Crystal; Space group; Theory; Volume per atom [Å3/atom]
Fe3GeTe2; P63/mmc; r2SCAN+rVV10; 19.5
spinel CdGa2O4; Fd-3m; HSE06; 11.4
MgSi; P2_1/m, No. 11; r2SCAN; 18.9
MgTi4N5; C2/m; r2SCAN+rVV10; 9.5
Na2PdF5; P2_1/c, No. 14; r2SCAN+rVV10; 13.1
Ag8In8Te15Se; C2, No. 5; HSEsol; 32.4
TlBa16Al31O64; P1, No. 1; r2SCAN; 15.0
Nb4Rh2Te13; C2/m, No. 12; r2SCAN+D4; 28.3
PdPt2Bi2; R-3m, No. 166; r2SCAN+rVV10; 21.1
CsTl2Bi2Br9; P-3m1, No. 164; r2SCAN+rVV10; 36.6
CaAu6Al4; P-6m2, No. 187; r2SCAN; 18.1
FeZr7O16; P1; r2SCAN; 11.2